Simulation summary

| compound | space group | system | theory | remark | result |
|---|---|---|---|---|---|
| the reaction CH2CHCH* → C2H2* + CH2* on Al-terminated Ni2Al3(10-11) | - | - | rev-vdW-DF2 | this method missed its lab check | intrinsic activation energy of the surface step, from the adsorbed reactant 1.13 eV |
| boundary diffusion of F along the Σ13 (510)[001] symmetric tilt GB in body-centered cubic W | - | - | DFT-PBEsol | the same calculation in r2SCAN missed its lab check | ΔE_sub of F relative to the most stable F state there 0.22 eV; relative energy of interstitial F, referenced to the most stable F state there 0.00 eV |
| Ga- and P-codoped o-Hf0.5Zr0.5O2 (Pca2₁), Ga at 3.12% and P at 3.12% of the cation sublattice | - | stress-free, one Hf15Zr15GaPO64 SQS, homogeneous ferroelectric reversal along the tetragonal-mediated path | HSE06 on r²SCAN+rVV10 geometries | not checked against measurements; the tetragonal structure is distorted | energy barrier for polarization reversal 40.5 meV per formula unit |
| Mg1 O1 | - | Mg-site Sn (Sn_Mg), μ_tot(q = +1) = 1 μB, μ_tot(q = 0) = 0 μB | DD-r²SCAN | one charge is never the lowest (negative U); such barriers missed their lab check, and real ones can be far lower | activation barrier for capture of an electron at charge +1, Marcus model 0.39 eV |
| Pd/o-HfO2/Pd stack in short circuit ((001)-oriented Pca2_1 film, (111)-oriented metal) | - | MFM stack with abrupt interfaces, single-domain FE of 8 cation layers, FCC palladium strained to the FE lattice, P counted from nonpolar cubic fluorite | LDA on r²SCAN+rVV10 geometries | not checked against measurements; the electrode is strained by up to 5.3%; an electrode reconstructed | out-of-plane electric field in the film (negative when opposite to the polarization) 4.0 MV/cm |
| the aqueous cleavage of the Si-Cl bond of Si(SiH3)3-Cl (a cluster model of silicon after a halogen's etch) by HF | - | 4 further explicit waters, etchant at 1 mol/L, associative path | ωB97M-V/SMD//B3LYP-D4 | this method missed its lab check | free energy of the pre-reaction complex with respect to the isolated reactants at 25 °C 25.7 kJ mol⁻¹; ΔG at 25 °C from the separated reactants to the first transition state (Si–F bond formation with hydrogen transfer) 30.4 kJ mol⁻¹; relative Gibbs energy of the intermediate adduct (25 °C, separated reactants taken as zero) 6.8 kJ mol⁻¹; Gibbs free energy change ΔG on going from the separated reactants to the second TS (Si–Cl scission) at 25 °C 34.2 kJ mol⁻¹; free energy of the product complex with respect to the isolated reactants at 25 °C -11.9 kJ mol⁻¹ |
| rutile SnO2 | P42/mnm | Cu on Sn's site, net spin 4 μB at charge +1 and 3 μB at charge 0, in a metastable form at charge 0 | hybrid DFT (HSE06) | the spin is unsure; such energies were too low in their lab check | vertical PL energy, conduction band electron captured by the defect at q = +1 1.38 eV; vertical hole photoionization energy of the defect in charge state +1 1.48 eV |
| reaction Ni(iPr-dad)2* → Ni(CH3CH(CH3)NCHCHNC(CH3)CH3)(iPr-dad)* + H* on Ni/Si-terminated NiSi(111) precovered with 2.6 Si per nm² | - | 1.54 nm² cell, iPr-dad: 1,4-diisopropyl-1,4-diazabutadiene | optB88-vdW//rev-vdW-DF2 | the same calculation in rev-vdW-DF2 missed its lab check on clean surfaces' barriers; DFT didn't follow the whole path; it binds differently on the clean surface | change in apparent activation energy relative to the clean surface, both measured from the gas phase 0.04 eV |
| Si2 V1 | P6222 | free-standing wire, 0.61 nm across and running along [0001],, modeled as a periodic V5Si10 cell of 15 atoms | RPBE on rescaled r²SCAN geometries | not checked against measurements; partly reconstructed from the ideal cut | energy ΔE above the bulk crystalline phase (T = 0 K) 0.863 eV per atom; excess energy per unit nominal surface area at 0 K 1.66 J/m² |
| the gas-phase ligand exchange W(CH3)6 + AlCl3 → W(CH3)5Cl + Al(CH3)Cl2 | - | - | PW6B95-D3(BJ)//ωB97X-D3(BJ) | not checked against measurements | reaction enthalpy ΔH_r (298 K) -20.2 kJ mol⁻¹ |
| reaction AlH(CH3)2* → Al(CH3)2* + H* on Al-terminated γ-TiAl(110) precovered with 3.7 CH3CH(CH3)O per nm² | - | in-plane cell area 1.37 nm² | harmonic transition-state theory on rev-vdW-DF2 | this method missed its lab check on clean surfaces' barriers; the layer rearranges into a higher form than its reference, and a lower one may exist; the search may have missed a lower arrangement of the layer; the barrier may be far too high, as the top wasn't joined to the reactant; any barrier to entering the layer is left out; no saddle, as the path falls straight to the products; further bonds break past the saddle | log10(reaction probability per collision from the gas) at 300 °C, site blocking by the layer ignored 0.0 |
| amorphous 1:2:1 indium-gallium-zinc oxide | - | O atom (bonded to 2 Ga and 1 Zn; 3.87 Å from the defect) at an O vacancy with one H 3.5 Å away (charge -1; as H on metal; the missing O was bonded to 1 In and 2 Ga; the metals nearest to the vacant site are In at 1.5 Å, Ga at 1.7 Å, In at 2.6 Å, Ga at 2.9 Å and Ga at 3.2 Å) | HSE06 on r²SCAN geometries | such values missed their lab check; a learned potential made the glass; metals trap two of the electrons, and in HSE06 such forms are almost never as stable as charge +1 | ¹⁷O quadrupole coupling constant (C_Q) 5.53 MHz |
| a-GaZnO (Ga:Zn = 5:1) | - | O atom (bonded to 2 Ga and 1 Zn; 3.85 Å from the defect) at an O vacancy with one H 2.1 Å away (charge -1; as H on metal; the missing O was bonded to 3 Ga; the metals nearest to the vacant site are Ga at 1.5 Å, Ga at 1.6 Å, Ga at 2.1 Å, Ga at 3.2 Å and Zn at 3.3 Å) | DFT (r2SCAN) | not checked against measurements; a learned potential made the glass; metals trap two of the electrons; without the cell's charged background, about 0.2 eV higher per unit of positive charge; with the core hole its sign may differ | initial-state chemical shift of the O 1s binding energy from its mean in the defect-free film -0.03 eV; O 1s BE shift (initial state only, same atom, defective minus pristine) -0.09 eV |
| zinc blende SiC | - | C-site vacancy (V_C), μ_tot(q = +1) = 1 μB, μ_tot(q = 0) = 0 μB | r²SCAN + one-dimensional multiphonon theory with HSE06 coupling | from an extrapolated curve; such values missed their lab check badly, and real capture can be far faster | hole trapping cross-section at room temperature, direct multiphonon mechanism, trap charge 0 before capture 1.2e-17 cm² |
| Cl transfer to the surface (SiH3Cl* → SiH3* + Cl*) on the Si-terminated (112) slab of tetragonal WSi2 with a preadsorbed W layer of 18.5 atoms nm⁻² | - | in-plane cell area 1.24 nm² | harmonic transition-state theory on optB88-vdW//rev-vdW-DF2 | the same calculation in rev-vdW-DF2 missed its lab check on clean surfaces' barriers; an adsorbed state may be short-lived; the layer is metastable; no saddle, as the path falls straight to the products; may be too fast, as any rise to the separated fragments isn't counted; a reactant or product has no intact minimum | base-10 logarithm of the per-site reverse rate constant in s⁻¹ at 300 °C and unit coverages -1.2 |
| N on O's site near the interface of amorphous HfO2 on amorphous InGaZn4O7 | - | 0.2 Å into the amorphous InGaZn4O7 from interface 2, at a site bonded to 2 Hf + 1 Zn | HISS | one site in one model; includes a wider rearrangement of the stack; not converged with the cell's size; the same calculation in HSE06 missed its lab check | thermodynamic transition level ε(+5/+4) relative to the valence band maximum of amorphous InGaZn4O7 1.22 eV |
| pristine (001) facet of m-HfO2 | - | surface Hf atom (bonded to 4 O, and to O of the adsorbate; 0.9 Å below the adsorbate-free surface's top heavy atom) beside intact adsorbed iPrOH, adsorption density 0.95 nm⁻² | PBEsol ΔSCF on r²SCAN+rVV10 geometries | its lab check passed, but had no case like this; the surface is metastable, as it has a lower form; its calibration, in a metal, may not carry over; at best metastable, as a reacted form is lower; a bond of the surface opens; less sure for a transition metal in a compound | E_B(Hf 4f7/2) (adsorbate-free surface E_vac = 0, calibrated to one experimental line) 22.02 eV |
| the reaction Ti(N(CH3)2)2Cl2* + SiH3* → Ti(N(CH3)2)2Cl* + SiH3Cl* on Si/Ti-terminated C54-TiSi2(131) (axes a < b < c) | - | - | RPBE//rev-vdW-DF2 | this method puts whole depositions too far uphill | ΔE_rxn (species adsorbed separately) -0.11 eV |
| loss of H⁺ and 2 H2O from [Hg(SO4)(H2O)5] to form [Hg(SO4)(OH)(H2O)2]⁻ in water | - | ligand, in any protonation state: sulfate | r²SCAN-D4/SMD//B3LYP-D4 with 12 explicit outer waters | the same calculation in ωB97M-V/SMD missed its lab check; the method's mean absolute error on like measurements is 2.6 log units | dissociation constant (pKa, 25 °C) 1.9 |
| O vacancy with added N near the interface of monoclinic HfO2(001) on amorphous SiO2 | - | distance to interface 1 = 5.9 Å, in m-HfO2 | hybrid DFT (HSE06) | one site in one model; this method missed its lab check | Fermi-contact term A_iso for N-14, atom of highest spin density, q = +3 22.8 MHz |
| interstitial O atom in the vicinity of the a-HfO2/a-InGaZnO4 interface | - | 3.2 Å into the amorphous HfO2 from interface 2, bonded to 1 Hf + 1 O at charge +2, bonded to 1 Ga + 2 In + 1 Zn at charge -2 | hybrid DFT (HSE06) | one site in one model; a metastable level; not converged with the cell's size; its depth differs with its charge; this method missed its lab check; includes rebonding | ΔQ (+2/+1) 14.9 amu^½ Å |
| borophosphosilicate glass (Si28B6P4O75, B:P:Si = 3:2:14) | - | reaction B-O + CH3OH → B-OCH3 + H-O of one molecule with one B-O bond, unreacted molecule beside a typical bond of length 1.35 Å, where the B under attack has 3 O neighbors and the departing O has 1 B and 1 Si, at 149° to the bond | r²SCAN+rVV10 | the glass is a bond-switching model | net Bader charge of the boron atom under attack 2.46 e; Bader charge on the leaving O atom -1.64 e; Bader effective charge of the O atom originating from the molecule -1.27 e; QTAIM charge of the transferred H atom 0.67 e |
| α-cristobalite SiO2(101) with 4.9 single silanols per nm² | - | reaction Ga-O-H* + GaMe3 → Ga-O-GaMe2* + CH4 (next cycle's ligand exchange; following O-H* + GaMe3 → O-GaMe2* + CH4 and then O-GaMe2* + H2O → O-GaMe(OH)* + CH4 and then O-GaMe(OH)* + H2O → O-Ga(OH)2* + CH4; the grafted Ga is bonded to one O and one OH of the surface), 1.63 nm² cell | r²SCAN+rVV10 | the starting surface has a lower form | pre-reaction HOMO level of the slab relative to E_vac -7.76 eV; lowest unoccupied eigenvalue of the slab prior to the step (E_vac = 0) -1.70 eV; change in outward dipole moment per cell from the initial surface to the transition state -0.03 e Å; Hirshfeld charge at the TS geometry of the O atom taking part in the reaction -0.31 e |
| zinc-blende AlP | F-43m | interstitial Ar | DD-RSH-CAM | - | nearest-neighbor Ar-Al distance (charge state 0) 2.50 Å |
| amorphous Ga-Zn oxide (Ga:Zn = 2:1) | - | Ga atom (bonded to 3 O and 1 H; to 4 O without the defect; 1.73 Å from the defect) at an O vacancy holding one H (charge -1; as H on metal; the missing O was bonded to 2 Ga and 1 Zn; nearest metals Ga at 1.8 Å, Ga at 1.9 Å, Ga at 3.1 Å, Ga at 3.1 Å and Zn at 3.3 Å) | DFT (r2SCAN) | not checked against measurements; a learned potential made the glass; metals trap two of the electrons; without the cell's charged background, about 0.2 eV higher per unit of positive charge; with the core hole its sign may differ | initial-state chemical shift of the Ga 1s binding energy from its mean in the defect-free film 0.28 eV; Ga 1s BE shift (initial state only, same atom, defective minus pristine) 0.64 eV |
| Hf1 O4 Zr1 | Pc | O-site C neighboring O-site C (C_O–C_O), polar orthorhombic phase, Hf and Zr in alternate (001) planes, charge +1, spin 1/2, on the O site with 2 Hf and 2 Zr at a mean 2.19 Å and the O site with 2 Hf and 2 Zr at a mean 2.19 Å, about C1 symmetry, nucleus: C with 1 C at 1.30 Å, 2 Zr at 2.27 to 2.32 Å and 2 Hf at 2.52 to 2.89 Å, part of the defect, 1.3 Å from the atom with the most spin | DD-PBE0 on HSE06 geometries | this charge is never the stable one | A_iso(¹³C) -10.4 MHz; b(¹³C) (where A∥ = a + 2b) 21.0 MHz; ∫(ρ↑ − ρ↓) dV over the atom's Voronoi cell 0.231 electrons |
| amorphous phase of InGaZnO4 | - | reaction Zn-O + HCl → Zn-Cl + H-O of one molecule with one Zn-O bond, at a representative 2.01 Å Zn–O bond, attacked Zn coordinated by 4 O, leaving O by 2 Zn and 2 In at 107°, 118° and 127° to the bond | rev-vdW-DF2 on r²SCAN+rVV10 geometries | the same calculation in r2SCAN+rVV10 missed its lab check on reaction energies; a learned potential made the glass; other bonds change too; the search is unsure in glasses with a metal; the molecule falls apart with no barrier; includes a lasting rearrangement of the glass | reaction energy ΔE referenced to the isolated molecule and the bare glass, negative if favorable 0.48 eV |
| a-InGaO (In:Ga = 1:5) | - | O atom (bonded to 3 Ga; 2.92 Å from the defect) at an O vacancy (charge 0; the missing O was bonded to 1 In and 2 Ga; nearest metals In at 1.4 Å, Ga at 1.5 Å, Ga at 2.5 Å, In at 3.4 Å and Ga at 3.6 Å) | LAK on r²SCAN geometries | such values missed their lab check; a learned potential made the glass | ¹⁷O quadrupole coupling constant (C_Q) 5.14 MHz |
| initially bare Au(111), after adsorbing 3.4 F per nm² | - | removal of one surface atom as Au(g), 0.87 nm² cell | RPBE//r²SCAN+rVV10 | not checked against measurements; an upper bound | lowest-energy removal cost among the sites examined, any ligands taken off the surface 2.49 eV |
| Ta2C | P-3m1 | In on Ta's site, rich limits set by the pure elements or spontaneous vacancies, ignoring other compounds | RPBE on r²SCAN geometries | not checked against measurements | solution energy of In under Ta-rich conditions, relative to bulk In 3.42 eV; solution energy of In under C-rich conditions, relative to bulk In 2.43 eV |
| a-InGaO (In:Ga = 1:2) | - | In atom (neighbours O at 2.12, 2.14, 2.15, 2.15 and 2.18 Å; nearest metal Ga at 2.99 Å; 4.32 Å from the defect) at an O vacancy holding one H (charge 0; as H on metal; the missing O was bonded to 1 In and 2 Ga; nearest metals Ga at 1.8 Å, In at 2.2 Å, Ga at 2.3 Å, Ga at 3.3 Å and Ga at 3.7 Å) | DFT (r2SCAN) | a learned potential made the glass; this form is never the stable one in HSE06 | atomic s spin population ρ_s in the PAW sphere 0.006 electrons; n_p↑ − n_p↓ within the atomic PAW sphere 0.003 electrons; local d spin magnetization in the PAW sphere 0.001 electrons |
| reaction Rh(acac)(cod)* → Rh(cyclo[CH2CH2CHCHCH2CHCHCH])(acac)* + H* on Rh(211) | - | acac: acetylacetonate, cod: 1,5-cyclooctadiene | optB88-vdW//rev-vdW-DF2 | the same calculation in rev-vdW-DF2 missed its lab check | intrinsic activation energy of the surface step, from the adsorbed reactant 0.51 eV; transition-state level on the energy profile, with the gas-phase reactant as zero -2.95 eV |